| compound | space group | method | V/N [Å³ per atom] |
|---|---|---|---|
| LiPbSbS₃ | P2₁/m | r2SCAN meta-GGA | 23.9 |